- B replacing Si at the coincidence heterointerface of the tetragonal polymorph of WSi2, (110) face, and the N-terminated (111) face of TiN, solute on the most open Si site, one per 0.71 nm², 4:9 cell match, 0.2° rotation, TiN strain 1.2% and 0.4%: r2SCAN meta-GGA (remark: not checked against measurements; an idealized interface, with no sites tried inside the TiN) segregation energy from a substitutional site in bulk WSi2 (negative if bound) 0.23 eV
- Mo occupying Si sites at the (211) twin boundary of C11b WSi2, one impurity atom per 0.85 nm²: r2SCAN meta-GGA (remark: not checked against measurements) segregation energy from a substitutional site in bulk WSi2 (negative if bound) (most stable site) -3.26 eV